Task: estimate the r2SCAN with HSE06 band edges result for Mg<sub>Al</sub> in beta-SrAl<sub>2</sub>O<sub>4</sub> (P6<sub>3</sub>, No. 173) (site 6c at 0.02 0.34 0.7).
Answer: (0/-) charge transition level above the VBM 1.77 eV and (0/-) charge transition level below the CBM 4.06 eV

Q: What does DFT-HSE06 give for F<sub>Se</sub> in Ag<sub>2</sub>CdSiTe<sub>2</sub>Se<sub>2</sub> (C2, No. 5)?
A: The (+/0) charge transition level above the VBM is 1.31 eV and the (+/0) charge transition level below the CBM is 0.01 eV.